DFT results

In4NAs3 in P3m1 (at the lattice parameters of In4NP3) was studied in GGA-PBEsol, where its bulk modulus B0 equals 92 GPa.